DFT results

AlTiSbO6 (space group P42nm) by r2SCAN → formation energy -2.64 eV per atom